BaIr₂B₂ (I4/mmm, no. 139) was studied in DFT-r2SCAN, where its modulus of rigidity equals 67 GPa and its E equals 167 GPa. PbSe₄ (P1, no. 1) was studied in DEVSIM on a coarser mesh, from AMSET on HSE06's bands, where its on-state current of the ring oscillator's n-channel transistor equals 619 μA/μm and its Ion of the ring oscillator's p-type transistor equals 502 μA/μm. Zr₃C₂N(011̄2) surface (P3̄m1, no. 164) was studied in DFT-r2SCAN, where its vacuum work function equals 3.05 eV. Within optB86b-vdW, Po₂Te (P3̄m1, no. 164) is found to have a formation energy of 0.00 eV atom⁻¹. Within DFT-r2SCAN, Li₂PdSi (R3̄m, no. 166) is found to have an electrical resistivity of a square nanowire 8 nm wide at 300 K (r2SCAN, with any SOC correction) of 22.7 uOhm cm, an electron Drude lifetime τD at T = 300 K from r2SCAN, with spin–orbit correction if any of 8.7 fs, a phonon contribution to the resistivity at 77 K from Ziman's formula with the r2SCAN functional and any spin-orbit coupling (SOC) correction of 1.97 uOhm cm, a r²SCAN intraband plasma frequency with spin-orbit coupling correction, if any of 6.37 eV, a r2SCAN phonon-limited temperature coefficient of resistivity α at 300 K with any correction for spin-orbit coupling of 0.379 % per K and a resistivity along the most resistive direction divided by that along the least resistive (r²SCAN, any spin-orbit correction included) of 1.49. PmMgIr (P2₁/m, no. 11) was studied in DFT-r2SCAN, where its volume per atom equals 21.3 Å³/atom. Hf(CN₂)₂ (Pnnm, no. 58) was studied in DFT-r2SCAN, where its electronic contribution to the dielectric constant from r2SCAN equals 4.44. Within a fit to the RPA's screening (on r2SCAN's bands), Ta₃Ir₄In₂Sb₃ (P4̄3m, no. 215) is found to have a screening wavenumber of 1.39 Å⁻¹. Within r2SCAN with spin-orbit coupling, PbHgO₃ (P6₃/mmc, no. 194) is found to have a band gap calculated with r2SCAN including spin-orbit coupling of 0.00 eV. Within r2SCAN+rVV10, TlSr₆Ag₃Te₁₄ (P6₃/mcm, no. 193) (temperature: 300) is found to have a four-phonon contribution to the total scattering rate of heat-carrying phonons at 300 K (BTE, r2SCAN) of 14.0 % and a phonon mean free path at which the normalized cumulative κL reaches 0.5 (BTE with r2SCAN, T = 300 K) of 9.4 nm. Within DFT-r2SCAN, Li₂In₃Si₂Sb (Imm2, no. 44) is found to have a bulk modulus of 50 GPa. Within DFT-r2SCAN, Ti₄V₃Co (Im3̄m, no. 229) is found to have a magnetization M of 0.00 μB per atom.